r²SCAN+rVV10 predicts that an N atom (in a molecule with no bond to the surface; bonded to 2 C and Si; accepting an H bond from O) of intact adsorbed SiMe3(NEt2) on a-Al2O3 (7.2 OH/nm²) (θ = 0.90 nm⁻²) (remark: one small patch, and a learned potential made the glass; the surface is metastable, as it has a lower form) has a nitrogen–carbon bond length of 1.48 Å, a nitrogen–silicon bond length of 1.78 Å, a H···acceptor distance of the hydrogen bond accepted from O of 1.67 Å and a vertical distance above the highest heavy atom of the adsorbate-free surface of 1.2 Å.